an O vacancy with 2 N in place of 2 O beside it near the interface of amorphous SiO2 on amorphous InGaZnO4 (model 2) (6.6 Å into the amorphous InGaZnO4 from interface 1) was studied in HSE06 (remark: one site in one model; shallow levels aren't counted; the defect moves or rebonds away from this site; includes a wider rearrangement of the stack), where its equilibrium charge state for E_F = E_VBM of a-InGaZnO4 equals 4 e and its defect charge state with the Fermi level at the conduction band edge of amorphous InGaZnO4 equals 2 e.